DFT results

In experiments on AlP (F-43m), the band gap is 2.42 eV (cubic). GW (G0W0@PBE) predicts that zinc-blende AlP (F-43m) has a calculated bandgap of 2.40 eV.
RPBE predicts that the (11-20) surface of CoCu (P-6m2) (8.6 Å film) has a vacuum work function of 4.30 eV.
GGA-PBE predicts that a (10-10) film of Fe2Ni (about 10 Å thick ({211} on the underlying cubic axes), with Al for the outermost Fe) has a density of states within about 0.2 eV of the Fermi energy of 0.964 states/eV per atom, a spin polarization ratio near the Fermi energy of -32.47 % and a maximum site-projected spin moment of 2.186 Bohr magnetons.
PW91 predicts that the (001) surface plane of CuAl2 (Immm, #71) (film 8.3 angstroms in thickness) (remark: doubtful: it includes the strain energy of another functional's geometry) has a surface energy of 0.83 J/m^2.
DFT-LDA predicts that the (100) surface plane of CoRuSi2 (P2_1, #4) (film 9.1 angstroms in thickness) has a density of states within about 0.2 eV of the Fermi energy of 0.488 states/eV per atom.
HSE06@PBE gives neutral In_Ga (site 1 of 3) in Ga3InSeS3 (P3m1, #156) (calculated in a cell of 32 atoms) a calculated widest band gap in the vicinity of the Fermi level of 1.863 eV and a calculated ε(lowest unoccupied) − ε(highest occupied) of 1.863 eV.
DFT-LDA gives the (11-20) surface plane of Hg2STe (R3m, #160) (film 6.5 angstroms in thickness) a calculated bandgap of 0.74 eV.
GGA-PBEsol gives the (010) surface plane of ZnMgO2 (Pmc2_1, #26) (film 5.6 angstroms in thickness) an ionization potential of 5.48 eV.
GGA-PBEsol predicts that InLu2SbO6 (R3, #146) has a theoretical density of 8.280 g/cm3, a mean nearest-neighbour distance of 2.174 Å, a lattice parameter a of 5.693 Å, a unit-cell edge length c of 14.63 Å, an average bond length from Sb to its 3 closest atoms of 2.281 Å and an average bond length from In to its 3 closest atoms of 2.176 Å.
LAK gives the (11-20) surface of In2Al3P3As2 (R3m) (8.1 Å film) (remark: doubtful: it includes the strain energy of another functional's geometry) a surface energy of 0.81 J/m^2.
GGA-PBE predicts that the (11-20) surface plane of ZnMgSSe (P3m1, #156) (film 8.1 angstroms in thickness) has a surface energy of 0.40 J/m^2.
GGA-PBE predicts that the (0001) surface plane of Sc2O3 (P-3m1, #164) (film 5.5 angstroms in thickness) has an E_vac − E_CBM of 3.17 eV.